Relaxed structures from a DFT study of these cases:
- an N dangling bond (backed by two Si) with Se in place of the N near the interface of Si3N4 on the polar faces of GaN
- an N dangling bond (backed by two Si) near the interface of Si3N4 on the polar faces of GaN

They can include metastable forms and reference structures, such as a clean host or a free molecule. Learned potentials proposed many of the starting structures, and made any amorphous part.

A periodic cell (Ga75H20N145SeSi50, charge +3, net moment 1 μB), relaxed in r2SCAN:
291
Lattice="11.4786 0 0 -0.4415 11.4701 0 -0.2932 -0.2245 23.9293" pbc="T T T"
H 7.249 10.295 0.013
N 10.143 1.251 0.442
N 0.001 6.666 0.581
N 9.175 4.421 0.696
N 1.671 0.448 0.834
N 6.977 1.981 0.786
N 3.827 2.727 0.848
N 6.121 4.993 0.77
N 2.155 8.874 0.821
N 10.52 9.652 0.782
N 4.282 11.11 0.765
N 0.74 3.582 0.864
N 8.28 7.368 0.93
N 5.247 8.097 0.877
N 3.027 5.787 1.038
N 7.4 10.418 1.003
Ga 8.721 2.508 1.256
Ga 9.213 10.987 1.314
Ga 6.516 0.286 1.438
Ga 0.377 1.676 1.367
Ga 5.686 3.177 1.421
Ga 10.924 4.889 1.446
Ga 4.826 6.295 1.432
Ga 1.694 7.11 1.413
Ga 10.094 7.871 1.369
Ga 0.818 10.204 1.384
Ga 3.357 0.899 1.461
Ga 2.535 3.997 1.514
Ga 7.845 5.573 1.473
Ga 3.905 9.363 1.484
Ga 6.988 8.636 1.559
N 0.348 1.741 3.34
N 8.785 2.506 3.267
N 10.093 7.849 3.32
N 9.209 10.938 3.291
N 6.521 0.197 3.392
N 3.463 0.949 3.407
N 5.642 3.26 3.374
N 2.561 4.008 3.423
N 10.956 4.835 3.356
N 7.86 5.551 3.386
N 4.789 6.313 3.372
N 1.688 7.084 3.358
N 3.899 9.366 3.402
N 0.806 10.122 3.357
N 6.987 8.611 3.459
Ga 1.672 0.448 3.994
Ga 10.079 1.234 3.988
Ga 7.006 1.991 3.96
Ga 3.901 2.723 4.043
Ga 0.779 3.505 4.013
Ga 9.195 4.264 3.99
Ga 6.096 5.022 4.026
Ga 3.013 5.805 4.021
Ga -0.075 6.602 4.03
Ga 8.337 7.337 4.023
Ga 2.117 8.874 4.026
Ga 10.519 9.65 3.976
Ga 7.446 10.428 4.002
Ga 5.218 8.093 4.056
Ga 4.338 11.159 4.056
N 10.089 1.212 5.948
N 7.002 1.978 5.929
N 9.211 4.266 5.934
N 10.525 9.635 5.931
N 1.686 0.444 5.968
N 3.896 2.729 5.99
N 0.808 3.501 5.959
N 6.106 5.025 5.961
N 3.019 5.791 5.961
N -0.066 6.573 5.967
N 8.338 7.333 5.958
N 5.22 8.077 5.985
N 2.128 8.857 5.968
N 7.45 10.401 5.952
N 4.338 11.146 6.003
Ga 6.562 0.195 6.588
Ga 3.443 0.948 6.625
Ga 0.371 1.72 6.614
Ga 8.763 2.482 6.576
Ga 5.673 3.234 6.587
Ga 2.571 4.009 6.609
Ga 10.974 4.778 6.592
Ga 7.881 5.543 6.561
Ga 4.781 6.287 6.611
Ga 1.708 7.071 6.604
Ga 10.097 7.867 6.598
Ga 7.001 8.611 6.571
Ga 3.893 9.352 6.605
Ga 0.802 10.132 6.61
Ga 9.214 10.899 6.598
N 8.767 2.479 8.525
N 5.67 3.22 8.545
N 10.998 4.769 8.543
N 7.881 5.543 8.498
N 1.725 7.056 8.544
N 10.111 7.878 8.546
N 6.997 8.6 8.515
N 3.898 9.325 8.548
N 6.56 0.171 8.556
N 3.45 0.94 8.609
N 0.387 1.713 8.589
N 2.58 3.995 8.572
N 4.785 6.262 8.558
N 0.82 10.114 8.583
N 9.224 10.886 8.556
Ga 9.209 4.28 9.118
Ga -0.053 6.578 9.136
Ga 8.339 7.329 9.114
Ga 5.243 8.052 9.139
Ga 4.346 11.097 9.139
Ga 1.673 0.41 9.234
Ga 10.084 1.203 9.178
Ga 7.009 1.962 9.16
Ga 3.909 2.744 9.191
Ga 0.832 3.495 9.241
Ga 6.137 5.002 9.154
Ga 3.016 5.772 9.218
Ga 2.139 8.827 9.212
Ga 7.462 10.365 9.168
Ga 10.545 9.647 9.268
N 9.207 4.313 11.042
N 8.354 7.343 11.031
N 10.073 1.209 11.116
N 7.019 1.943 11.125
N 6.15 4.957 11.113
N -0.051 6.606 11.056
N 5.255 8.003 11.079
N 7.459 10.352 11.135
N 4.314 11.043 11.121
N 3.917 2.717 11.212
N 0.84 3.501 11.246
N 3.014 5.739 11.183
N 2.161 8.783 11.168
N 1.691 0.383 11.262
N 10.568 9.702 11.3
Ga 3.474 0.902 11.543
Ga 10.96 4.844 11.646
Ga 6.54 0.135 11.662
Ga 8.8 2.538 11.681
Ga 5.716 3.191 11.746
Ga 7.889 5.593 11.711
Ga 4.807 6.211 11.714
Ga 10.096 7.863 11.725
Ga 7.012 8.552 11.692
Ga 3.938 9.22 11.748
Ga 0.334 1.699 11.849
Ga 1.677 7.004 11.815
Ga 9.158 10.962 11.85
Ga 2.596 4.001 11.962
Ga 0.927 10.032 11.986
H 0.17 1.573 13.384
N 6.264 0.074 13.497
N 8.997 2.916 13.537
N 10.784 5.18 13.579
N 8.079 5.733 13.636
N 4.99 6.046 13.631
N 10.006 7.793 13.627
N 6.989 8.238 13.583
H 3.633 1.36 13.747
N 4.073 8.623 13.737
N 1.426 7.017 13.752
N 9.136 -0.053 13.904
N 5.686 3.122 13.889
N 3.009 4.058 13.896
N 1.574 9.696 13.907
H -0.018 4.524 13.99
H 6.641 3.471 14.062
Si 9.162 4.538 14.085
Si 8.409 7.381 14.143
H 4.265 9.55 14.145
Si 5.509 7.565 14.194
Si -0.217 6.801 14.266
H 0.425 2.726 14.435
Si 4.594 4.58 14.37
Si 2.398 8.248 14.47
H 9.442 10.933 14.47
Si 5.926 1.391 14.553
Si 7.082 11.121 14.591
Si 8.988 1.668 14.686
N 1.61 0.695 15.155
Si 3.27 1.118 15.21
N 0.532 3.441 15.162
Si 0.872 10.494 15.17
N 7.447 1.331 15.334
Si 2.117 3.954 15.34
N 10.684 10.677 15.646
N 4.833 0.535 15.732
N 9.198 4.297 15.76
N 8.469 7.824 15.849
N 10.2 1.829 15.914
N 5.699 7.623 15.905
N 6.629 10.149 15.895
N -0.385 6.776 16.02
N 4.651 4.671 16.097
N 3.084 2.579 16.197
Si 10.616 3.47 16.219
N 2.815 8.016 16.169
Si 0.029 0.829 16.265
H 8.993 5.086 16.359
N 1.96 5.275 16.446
Si 7.05 8.561 16.438
N 1.253 9.995 16.818
Si 9.796 7.563 16.897
Si 4.391 7.97 16.891
Si 5.33 10.899 16.863
H 6.401 2.091 17.105
Si 4.474 3.29 17.122
Si 3.48 5.451 17.2
Si 0.487 5.778 17.19
Si -0.389 10.175 17.257
N 4.236 9.653 17.431
Se 2.105 1.554 17.578
Si 2.503 9.206 17.556
N 11.081 4.237 17.652
N 5.645 2.304 17.761
H 6.81 6.03 17.847
N 10.274 8.908 17.92
N -0.159 0.254 18.003
N 6.876 0.124 18.149
N 9.391 6.434 18.106
N 4.117 6.736 18.097
N 7.071 8.765 18.148
N 3.531 4.133 18.287
H 8.847 2.152 18.535
N 0.594 6.777 18.615
Si 7.92 5.992 18.811
Si 7.377 10.357 18.869
N 9.685 2.217 19.114
Si 10.072 3.913 19.096
Si 5.952 1.246 19.173
Si 2.619 3.04 19.153
N 2.11 8.901 19.294
Si 10.366 0.68 19.422
N 8.357 4.426 19.354
Si 10.547 6.554 19.395
N 8.969 10.679 19.507
Si 10.101 9.317 19.624
Si 6.495 8.141 19.726
Si 4.287 6.304 19.842
N 4.963 -0.03 19.93
Si 1.603 7.329 19.945
N 3.791 2.351 20.125
N 1.248 3.165 20.121
N 10.898 5.037 20.133
N 5.437 4.913 20.199
N 2.562 5.926 20.308
N 7.487 6.875 20.256
N 9.879 7.811 20.331
N 4.883 7.952 20.278
N 6.624 9.78 20.306
N 2.117 0.402 20.419
N 6.399 2.472 20.382
Si 7.126 4.039 20.456
Si 1.7 10.127 20.522
N -0.028 9.916 20.567
Si 1.075 4.782 20.719
Si 3.751 0.769 20.777
Si 4.915 3.375 20.785
Si 4.765 9.764 20.793
N 10.978 0.955 21.146
Si 1.105 1.632 21.096
H -0.402 10.698 21.12
Si 8.672 7.408 21.483
H 0.142 8.274 21.523
N 0.687 7.412 21.583
N 3.107 9.945 21.63
Si 7.24 10.129 21.911
N 8.343 0.319 22.143
N 7.364 4.309 22.19
N 8.173 8.778 22.328
N 4.502 3.66 22.434
N 0.774 4.903 22.425
N 9.526 6.069 22.394
N 5.502 10.176 22.388
H 7.545 0.857 22.504
N 4.052 0.968 22.453
Si 9.787 1.28 22.507
N 10.126 3.067 22.527
N 1.658 2.321 22.579
H 5.494 6.14 22.581
Si -0.2 6.303 22.695
Si 8.967 4.425 22.854
Si 5.793 4.739 22.947
Si 4.027 10.857 22.943
Si 3.413 2.42 23.058
Si 0.361 3.382 23.073
H 1.901 8.642 23.727
H 10.15 9.406 23.69
H 7.939 7.289 23.848
H 5.01 7.931 23.787

A periodic cell (Ga75H20N145SeSi50, charge +3, net moment 1 μB), relaxed in r2SCAN:
291
Lattice="11.4786 0 0 -0.4415 11.4701 0 -0.2932 -0.2245 23.9293" pbc="T T T"
H 7.242 10.309 0.016
N 10.153 1.245 0.444
N 0.016 6.654 0.564
N 9.181 4.417 0.69
N 1.684 0.448 0.821
N 6.986 1.977 0.784
N 6.134 4.991 0.775
N 2.164 8.872 0.823
N 10.532 9.65 0.78
N 4.301 11.095 0.789
N 3.838 2.73 0.86
N 0.75 3.582 0.863
N 8.291 7.366 0.926
N 5.258 8.091 0.88
N 3.038 5.786 1.035
N 7.411 10.417 1.004
Ga 8.727 2.507 1.267
Ga 9.224 10.981 1.324
Ga 0.39 1.672 1.372
Ga 5.7 3.174 1.434
Ga 10.93 4.886 1.447
Ga 4.835 6.291 1.44
Ga 1.702 7.107 1.414
Ga 10.108 7.868 1.366
Ga 0.829 10.205 1.387
Ga 6.532 0.287 1.459
Ga 3.366 0.896 1.469
Ga 2.544 4 1.521
Ga 7.857 5.573 1.478
Ga 3.913 9.35 1.501
Ga 6.998 8.634 1.562
N 0.352 1.742 3.337
N 8.789 2.507 3.27
N 10.099 7.85 3.315
N 9.214 10.94 3.295
N 6.528 0.2 3.401
N 3.467 0.95 3.407
N 5.649 3.261 3.378
N 2.564 4.011 3.425
N 10.959 4.835 3.353
N 7.866 5.553 3.387
N 4.794 6.313 3.375
N 1.691 7.085 3.356
N 3.902 9.364 3.41
N 0.811 10.124 3.353
N 6.992 8.613 3.459
Ga 1.675 0.45 4
Ga 10.084 1.236 3.996
Ga 7.01 1.993 3.976
Ga 3.905 2.726 4.047
Ga 0.782 3.506 4.019
Ga 9.199 4.266 3.997
Ga 6.101 5.024 4.033
Ga 3.016 5.807 4.028
Ga -0.072 6.602 4.033
Ga 8.343 7.339 4.027
Ga 2.118 8.876 4.033
Ga 10.525 9.652 3.981
Ga 7.45 10.429 4.012
Ga 5.223 8.094 4.065
Ga 4.341 11.16 4.062
N 7.001 1.983 5.936
N 9.209 4.27 5.937
N 10.525 9.641 5.933
N 1.683 0.45 5.962
N 10.088 1.219 5.951
N 3.895 2.737 5.984
N 0.806 3.505 5.96
N 6.105 5.03 5.963
N 3.017 5.797 5.963
N -0.068 6.577 5.965
N 8.338 7.338 5.958
N 5.219 8.084 5.988
N 2.125 8.865 5.97
N 7.447 10.407 5.957
N 4.337 11.152 5.998
Ga 6.554 0.2 6.601
Ga 3.44 0.955 6.626
Ga 0.373 1.722 6.625
Ga 8.76 2.486 6.586
Ga 5.667 3.238 6.599
Ga 2.571 4.011 6.616
Ga 10.973 4.782 6.597
Ga 7.879 5.548 6.567
Ga 4.78 6.294 6.614
Ga 1.705 7.079 6.606
Ga 10.097 7.873 6.602
Ga 6.999 8.617 6.576
Ga 3.891 9.364 6.614
Ga 0.802 10.143 6.621
Ga 9.211 10.905 6.604
N 8.758 2.485 8.533
N 5.659 3.226 8.549
N 10.99 4.777 8.544
N 7.874 5.552 8.501
N 1.715 7.068 8.541
N 10.105 7.887 8.547
N 6.992 8.609 8.516
N 6.542 0.18 8.561
N 3.441 0.952 8.58
N 0.386 1.716 8.594
N 2.575 4.001 8.57
N 4.781 6.274 8.555
N 3.891 9.342 8.551
N 0.816 10.132 8.588
N 9.214 10.896 8.56
Ga 9.201 4.288 9.121
Ga -0.059 6.586 9.136
Ga 8.331 7.339 9.116
Ga 5.233 8.068 9.139
Ga 10.084 1.214 9.182
Ga 6.994 1.968 9.169
Ga 3.892 2.73 9.218
Ga 0.827 3.499 9.239
Ga 6.126 5.007 9.154
Ga 3.01 5.781 9.206
Ga 2.133 8.84 9.21
Ga 7.444 10.379 9.167
Ga 4.312 11.126 9.171
Ga 1.698 0.428 9.272
Ga 10.541 9.662 9.265
N 9.195 4.324 11.046
N 8.343 7.356 11.034
N 10.064 1.226 11.123
N 6.998 1.948 11.138
N 6.139 4.97 11.111
N -0.063 6.614 11.057
N 5.245 8.022 11.079
N 7.436 10.368 11.133
N 4.272 11.075 11.117
N 3.895 2.724 11.191
N 0.825 3.508 11.245
N 3.005 5.768 11.163
N 2.148 8.799 11.167
N 1.704 0.405 11.259
N 10.552 9.715 11.297
Ga 10.953 4.849 11.641
Ga 6.492 0.136 11.657
Ga 8.778 2.547 11.676
Ga 5.675 3.2 11.733
Ga 7.873 5.604 11.706
Ga 4.796 6.23 11.702
Ga 10.089 7.877 11.719
Ga 6.999 8.568 11.689
Ga 3.93 9.258 11.731
Ga 0.342 1.691 11.84
Ga 1.67 7.022 11.803
Ga 9.134 10.976 11.826
Ga 3.472 0.928 11.856
Ga 2.6 4.016 11.912
Ga 0.919 10.07 11.955
H 0.191 1.534 13.388
N 6.181 0.019 13.496
H 3.611 1.071 13.481
N 8.958 2.929 13.536
N 10.779 5.178 13.583
N 8.072 5.751 13.632
N 4.997 6.07 13.617
N 10.001 7.8 13.625
N 6.984 8.265 13.588
N 1.414 7.045 13.743
N 4.061 8.644 13.738
N 2.967 4.189 13.84
N 9.065 -0.035 13.896
N 5.607 3.113 13.887
N 1.553 9.727 13.912
H -0.027 4.515 13.983
H 6.576 3.415 14.071
Si 9.143 4.549 14.078
Si 8.402 7.395 14.135
H 4.251 9.581 14.124
Si 5.501 7.586 14.187
Si -0.223 6.806 14.255
H 0.413 2.683 14.427
Si 4.574 4.617 14.367
H 9.358 10.928 14.438
Si 5.779 1.351 14.518
Si 2.393 8.267 14.459
Si 7.013 11.123 14.576
Si 8.885 1.679 14.673
N 0.527 3.38 15.172
Si 0.834 10.473 15.182
N 7.334 1.335 15.293
Si 2.116 3.937 15.293
N 1.528 0.703 15.352
N 10.63 10.629 15.653
N 4.761 0.472 15.76
Si 3.135 1.069 15.806
N 9.184 4.303 15.753
N 8.469 7.83 15.847
N 10.108 1.816 15.908
N 5.703 7.62 15.904
N 6.612 10.147 15.9
N 3.232 2.712 15.953
N -0.393 6.773 16.014
N 4.677 4.762 16.105
Si -0.09 0.784 16.197
Si 10.591 3.453 16.195
N 2.819 7.987 16.161
H 9.002 5.097 16.352
N 1.94 5.258 16.416
Si 7.048 8.56 16.431
N 1.223 9.894 16.802
Si 9.794 7.559 16.888
Si 4.389 7.928 16.888
Si 5.311 10.856 16.871
Si 4.48 3.305 17.031
H 6.37 2.048 17.065
Si 3.443 5.42 17.2
Si 0.481 5.76 17.165
Si -0.387 10.159 17.259
N 4.227 9.607 17.459
N 11.075 4.209 17.63
Si 2.495 9.137 17.561
N 5.629 2.304 17.726
H 6.81 6.038 17.845
N 10.264 8.91 17.927
N -0.064 0.322 17.974
N 6.858 0.117 18.148
Se 2.519 0.818 18.063
N 9.398 6.428 18.1
N 4.081 6.704 18.108
N 7.082 8.769 18.145
N 3.462 4.026 18.225
H 8.808 2.133 18.577
N 0.6 6.763 18.596
Si 7.925 5.988 18.804
Si 7.381 10.362 18.859
N 9.675 2.21 19.107
Si 2.627 2.882 19.092
Si 10.068 3.903 19.071
Si 5.946 1.257 19.154
N 8.358 4.42 19.343
N 2.117 8.869 19.316
Si 10.385 0.703 19.439
Si 10.559 6.535 19.383
N 9 10.701 19.452
Si 10.109 9.305 19.625
Si 6.514 8.138 19.72
Si 4.285 6.297 19.84
Si 1.603 7.292 19.94
N 4.976 -0.033 19.957
N 1.241 3.082 20.047
N 10.917 5.009 20.106
N 3.773 2.339 20.191
N 5.427 4.91 20.174
N 2.563 5.886 20.293
N 7.501 6.868 20.253
N 9.897 7.796 20.326
N 4.901 7.945 20.273
N 6.654 9.776 20.308
N 6.388 2.478 20.361
Si 7.126 4.038 20.445
N -0.016 9.922 20.542
N 2.148 0.348 20.588
Si 1.727 10.069 20.579
Si 1.095 4.721 20.675
Si 4.907 3.387 20.785
Si 4.789 9.74 20.811
Si 3.795 0.759 20.853
Si 1.113 1.623 21.126
H -0.386 10.702 21.1
N 10.989 0.946 21.151
Si 8.691 7.393 21.479
H 0.143 8.248 21.515
N 0.7 7.397 21.572
N 3.145 9.905 21.669
Si 7.267 10.119 21.917
N 8.359 0.313 22.136
N 7.372 4.301 22.179
N 8.209 8.773 22.319
N 4.519 3.662 22.44
N 0.787 4.878 22.386
N 9.542 6.051 22.377
N 5.533 10.162 22.398
H 7.556 0.847 22.493
N 4.105 0.96 22.51
Si 9.794 1.274 22.526
N 10.138 3.056 22.527
N 1.681 2.335 22.579
H 5.515 6.131 22.575
Si -0.181 6.28 22.68
Si 8.975 4.413 22.85
Si 5.809 4.733 22.958
Si 4.062 10.834 22.98
Si 3.438 2.423 23.076
Si 0.373 3.38 23.077
H 1.919 8.641 23.73
H 10.159 9.406 23.689
H 7.947 7.285 23.844
H 5.014 7.923 23.791

A periodic cell (Ga75H20N145SeSi50, charge +4), relaxed in r2SCAN:
291
Lattice="11.4786 0 0 -0.4415 11.4701 0 -0.2932 -0.2245 23.9293" pbc="T T T"
H 7.308 10.257 0.015
N 10.144 1.25 0.466
N 0.009 6.671 0.586
N 9.169 4.432 0.695
N 1.675 0.45 0.814
N 6.977 1.983 0.772
N 6.118 4.994 0.768
N 2.156 8.872 0.836
N 10.527 9.656 0.796
N 4.287 11.115 0.763
N 3.835 2.733 0.853
N 0.745 3.586 0.881
N 3.043 5.788 0.851
N 8.291 7.373 0.941
N 5.253 8.092 0.892
N 7.411 10.412 1.005
Ga 8.706 2.526 1.286
Ga 6.534 0.288 1.445
Ga 0.402 1.687 1.394
Ga 5.691 3.184 1.436
Ga 4.732 6.278 1.429
Ga 1.782 7.045 1.395
Ga 10.113 7.872 1.39
Ga 0.833 10.201 1.397
Ga 9.221 10.976 1.351
Ga 3.351 0.916 1.475
Ga 2.579 4.112 1.501
Ga 10.927 4.9 1.462
Ga 7.828 5.583 1.484
Ga 3.908 9.35 1.494
Ga 6.981 8.624 1.576
N 8.787 2.512 3.276
N 10.098 7.854 3.333
N 9.214 10.944 3.31
N 6.529 0.201 3.392
N 3.467 0.952 3.41
N 0.353 1.743 3.351
N 5.65 3.263 3.381
N 2.567 4.007 3.426
N 10.958 4.839 3.364
N 7.866 5.554 3.392
N 4.806 6.318 3.389
N 1.69 7.091 3.364
N 3.906 9.371 3.408
N 0.811 10.132 3.364
N 6.995 8.616 3.472
Ga 1.679 0.451 4.006
Ga 10.084 1.241 3.999
Ga 7.005 1.996 3.972
Ga 3.897 2.736 4.042
Ga 0.798 3.514 4.011
Ga 9.2 4.274 3.999
Ga 6.094 5.035 4.032
Ga 3.021 5.811 4.004
Ga -0.056 6.609 4.034
Ga 8.343 7.339 4.031
Ga 2.119 8.866 4.023
Ga 10.528 9.652 3.986
Ga 7.448 10.428 4.013
Ga 5.222 8.084 4.061
Ga 4.342 11.159 4.056
N 7.007 1.98 5.938
N 9.214 4.268 5.944
N 10.529 9.638 5.94
N 1.69 0.449 5.976
N 10.092 1.217 5.957
N 3.902 2.733 5.994
N 0.81 3.505 5.963
N 6.113 5.025 5.971
N 3.023 5.794 5.962
N -0.064 6.574 5.975
N 8.342 7.334 5.966
N 5.226 8.083 5.994
N 2.132 8.863 5.971
N 7.454 10.405 5.961
N 4.344 11.152 6.005
Ga 6.565 0.199 6.589
Ga 3.45 0.955 6.62
Ga 0.376 1.727 6.612
Ga 8.766 2.486 6.582
Ga 5.676 3.238 6.589
Ga 2.575 4.015 6.601
Ga 10.979 4.781 6.593
Ga 7.883 5.545 6.566
Ga 4.783 6.289 6.604
Ga 1.714 7.073 6.596
Ga 10.102 7.866 6.598
Ga 7.003 8.613 6.571
Ga 3.897 9.355 6.6
Ga 0.81 10.133 6.605
Ga 9.217 10.903 6.599
N 8.769 2.482 8.537
N 7.886 5.544 8.507
N 1.726 7.061 8.544
N 7.002 8.602 8.519
N 3.902 9.329 8.549
N 6.562 0.178 8.561
N 3.454 0.945 8.61
N 0.388 1.716 8.591
N 5.674 3.223 8.552
N 2.58 3.998 8.573
N 11 4.769 8.552
N 4.789 6.264 8.558
N 10.114 7.878 8.551
N 0.823 10.116 8.583
N 9.225 10.891 8.564
Ga 9.212 4.283 9.121
Ga 6.139 5.005 9.149
Ga -0.048 6.578 9.13
Ga 8.342 7.331 9.111
Ga 5.246 8.053 9.128
Ga 4.348 11.101 9.126
Ga 1.678 0.414 9.215
Ga 10.089 1.209 9.175
Ga 7.01 1.967 9.163
Ga 3.91 2.749 9.183
Ga 0.835 3.496 9.236
Ga 3.019 5.776 9.204
Ga 2.144 8.829 9.198
Ga 7.459 10.368 9.159
Ga 10.548 9.647 9.251
N 8.357 7.344 11.035
N 10.082 1.213 11.126
N 7.021 1.948 11.141
N 9.211 4.314 11.055
N 6.152 4.961 11.117
N -0.048 6.603 11.059
N 5.259 8.006 11.076
N 7.45 10.357 11.136
N 4.312 11.048 11.111
N 1.696 0.386 11.25
N 3.914 2.723 11.215
N 3.014 5.747 11.172
N 2.164 8.79 11.166
N 0.837 3.493 11.259
N 10.57 9.702 11.297
Ga 3.477 0.908 11.526
Ga 10.967 4.842 11.641
Ga 6.529 0.142 11.655
Ga 8.803 2.539 11.679
Ga 5.709 3.199 11.742
Ga 7.89 5.594 11.705
Ga 4.806 6.215 11.702
Ga 10.102 7.863 11.712
Ga 7.013 8.554 11.679
Ga 3.945 9.228 11.724
Ga 0.345 1.688 11.841
Ga 1.682 7.009 11.797
Ga 9.154 10.958 11.809
Ga 0.928 10.045 11.944
Ga 2.594 4.014 11.952
H 0.23 1.484 13.401
N 6.21 0.072 13.496
N 9.033 2.904 13.546
N 10.813 5.171 13.601
N 8.101 5.732 13.637
N 4.991 6.053 13.623
N 10.018 7.795 13.622
N 6.999 8.244 13.58
N 1.427 7.055 13.741
N 4.09 8.633 13.734
H 3.509 1.267 13.807
N 9.094 -0.052 13.899
N 5.637 3.124 13.911
N 2.958 4.117 13.874
N 1.608 9.74 13.917
H 0.02 4.521 13.986
H 6.587 3.477 14.101
Si 9.176 4.533 14.082
Si 8.421 7.383 14.127
H 4.283 9.568 14.122
Si 5.521 7.562 14.181
Si -0.205 6.808 14.256
H 0.388 2.702 14.407
Si 4.547 4.605 14.372
Si 2.427 8.254 14.446
H 9.374 10.891 14.428
Si 5.88 1.393 14.551
Si 7.037 11.12 14.569
Si 8.941 1.657 14.681
N 0.528 3.323 15.213
Si 0.91 10.454 15.21
Si 3.275 1.171 15.318
N 7.405 1.334 15.321
Si 2.128 3.885 15.343
N 1.644 0.663 15.452
N 10.687 10.677 15.674
N 4.815 0.505 15.766
N 9.187 4.28 15.761
N 8.485 7.849 15.836
N 5.733 7.607 15.9
N 6.617 10.149 15.885
N 10.132 1.781 15.966
N -0.392 6.783 16.017
Si 0.027 0.845 16.073
N 3.133 2.625 16.127
N 4.635 4.738 16.108
Si 10.589 3.441 16.222
N 2.85 7.962 16.151
H 8.989 5.075 16.355
N 1.917 5.252 16.417
Si 7.063 8.571 16.418
N 1.253 9.859 16.817
Si 5.317 10.881 16.847
Si 9.794 7.566 16.881
Si 4.425 7.927 16.878
H 6.358 2.119 17.061
Si 4.419 3.291 17.053
Si 3.428 5.455 17.175
Si 0.47 5.766 17.168
Si -0.34 10.152 17.242
N 4.245 9.613 17.436
Si 2.537 9.104 17.543
N 11.068 4.215 17.647
N 5.614 2.336 17.729
H 6.797 6.064 17.84
N 10.268 8.945 17.919
N 6.876 0.146 18.117
N 0.202 0.4 18.062
N 9.384 6.455 18.105
N 4.079 6.723 18.106
N 7.103 8.793 18.134
N 3.433 4.088 18.245
Se 2.055 0.764 18.364
H 8.842 2.126 18.529
N 0.58 6.776 18.596
Si 7.906 6.007 18.804
Si 7.386 10.392 18.827
Si 5.957 1.281 19.113
N 9.68 2.229 19.1
Si 2.559 3.029 19.132
Si 10.043 3.945 19.079
N 8.334 4.43 19.331
N 2.12 8.854 19.288
Si 10.537 6.569 19.39
N 9.034 10.754 19.383
Si 10.34 0.757 19.564
Si 10.108 9.333 19.613
Si 6.522 8.173 19.716
Si 4.285 6.317 19.839
N 4.955 -0.017 19.872
Si 1.587 7.286 19.938
N 3.749 2.338 20.089
N 1.19 3.159 20.09
N 5.416 4.919 20.148
N 10.875 5.047 20.115
N 2.11 0.414 20.273
N 6.37 2.481 20.347
N 2.552 5.903 20.3
N 7.49 6.891 20.252
N 9.875 7.842 20.324
N 4.9 7.99 20.253
N 6.668 9.823 20.285
Si 7.11 4.049 20.451
N -0.006 9.95 20.53
Si 1.726 10.012 20.529
Si 4.888 3.39 20.743
Si 1.04 4.794 20.727
Si 3.801 0.768 20.784
Si 4.791 9.789 20.759
Si 1.066 1.721 21.136
H -0.367 10.704 21.126
N 10.997 0.96 21.192
Si 8.673 7.422 21.491
H 0.092 8.231 21.489
N 0.679 7.404 21.558
N 3.098 10.003 21.602
Si 7.242 10.16 21.915
N 8.35 0.352 22.114
N 7.353 4.314 22.172
N 8.187 8.818 22.303
N 5.492 10.217 22.345
H 7.534 0.91 22.403
N 3.993 0.969 22.441
N 4.503 3.649 22.393
N 0.732 4.894 22.407
N 9.519 6.085 22.383
N 10.116 3.067 22.53
H 5.479 6.126 22.549
Si 9.759 1.303 22.608
N 1.664 2.345 22.58
Si -0.203 6.303 22.731
Si 8.95 4.437 22.865
Si 5.776 4.739 22.962
Si 4.032 10.872 22.969
Si 3.423 2.455 23.081
Si 0.347 3.402 23.113
H 1.907 8.629 23.744
H 10.156 9.413 23.706
H 5.003 7.902 23.802
H 7.947 7.276 23.86
